DFT results

Q: What does WC give for La2Pt2Cd (space group C2/m)?
A: The density of states N(E) averaged over approximately EF ± 0.4 eV is 0.699 states/eV per atom.